Computed values

With GGA-PBEsol, we obtain for HfZr7Si8 [Cm] a density of states N(E) averaged over approximately E_F ± 0.4 eV of 0.306 states/eV per atom and a mixing enthalpy with respect to Pnma HfSi and Pnma ZrSi of 0.182 meV atom⁻¹.

With r2SCAN+rVV10+SOC, we obtain for Hf incorporated on the Ta sublattice (14-fold site) in intermetallic Ta5Al3 [Fmmm] (1 in 20) a density of states N(E) averaged over approximately E_F ± 0.4 eV of 0.492 states/eV per atom.

Calculations on intermetallic BaCa3Pd [Pm-3m] with HSE yield a density of states N(E) averaged over approximately E_F ± 0.4 eV of 0.735 states/eV per atom.

With GGA-PBEsol, we obtain for Zr substituting for Hf in Hf6NO [P-31c] (8.33% Zr) a density of states N(E) averaged over approximately E_F ± 0.4 eV of 0.559 states/eV per atom.

With r²SCAN, we obtain for a neutral missing N atom in dicobalt nitride (Co2N) [Pbcn] (24-atom cell) (remark: doubtful) a density of states N(E) averaged over approximately E_F ± 0.4 eV of 0.831 states/eV per atom, a spin polarization P close to the Fermi level of -30.88 %, a total magnetic moment per cell of 8.467 μ_B and a largest single-site spin moment (m_max) of 1.583 μ_B.

Calculations on the erbium iron silicide ErFe2Si2 [I4/mmm] with HSE yield a density of states N(E) averaged over approximately E_F ± 0.4 eV of 0.265 states/eV per atom, a spin polarization P close to the Fermi level of -9.91 % and a largest single-site spin moment (m_max) of 2.992 μ_B.

With GGA-PBEsol, we obtain for Sn incorporated on the Al sublattice (site 4 of 5) in intermetallic Ca2AgAl7 [C222] (1 in 21) a density of states N(E) averaged over approximately E_F ± 0.4 eV of 0.292 states/eV per atom.

With AM05, we obtain for Nb6FeSn2 [P31m] a density of states N(E) averaged over approximately E_F ± 0.4 eV of 0.804 states/eV per atom.